First-principles data

crystal, symmetry, system, functional, result
YMgO₂F, "R3m, #160", "temperature: 300, mass of: Mg, mass: 89.0", "Boltzmann equation in r2SCAN, with Mg's mass set to 89", "Tr(κ_ph)/3 at T = 300 K from the phonon Boltzmann equation at the r2SCAN level, with one atomic species assigned a different mass 14.22 W/m·K; maximum directional κ_L at 300 K from the r2SCAN phonon Boltzmann transport equation with one element's mass modified 14.25 W/m·K; lowest directional κ_L at 300 K (r2SCAN, phonon BTE, mass of one element altered) 14.20 W/m·K; r2SCAN-BTE phonon thermal conductivity anisotropy factor (highest/lowest direction) at 300 K after changing the atomic mass of one element 1.00; orientationally averaged lattice thermal conductivity κ_l at 300 K with monoisotopic elements and mass substitution on one species (Peierls–Boltzmann equation, r2SCAN) 14.50 W/m·K; mean fractional linewidth ⟨Γ/ω⟩ at T = 300 K from the phonon BTE (r2SCAN, one element assigned a different mass) 1.90 %"
Cd₂SnGe₂Te₃Se₂, "P3m1, #156", -, DFT (r2SCAN), mean atomic volume 29.7 Å3/atom
TiP₂O₇, "Fdd2, #43", -, r2SCAN+rVV10, net magnetization 0.00 μ_B/atom
TlBiGe₂Te₆, "R3, #146", -, r2SCAN+rVV10, density 6.70 g/cm^3; crystal binding energy relative to isolated atoms 2.94 eV atom⁻¹
AgZn₂BO₄, "I4̄2m, #121", -, perturbation theory (r2SCAN), ε_∞ (AMSET input) 4.3
Au₂SbAsTe₂, "P2₁/c, #14", -, r2SCAN+rVV10, density 8.97 g/cm^3; E_compound − E_competing phases 5 meV atom⁻¹; crystal binding energy relative to isolated atoms 3.13 eV atom⁻¹
PtAl₄, "C2/m, #12", -, DFT (r2SCAN), formation energy from the elements -0.51 eV atom⁻¹
InAlF₆, "R3̄, #148", (112̄0) facet, DFT (r2SCAN), surface energy per unit area 0.94 J m⁻²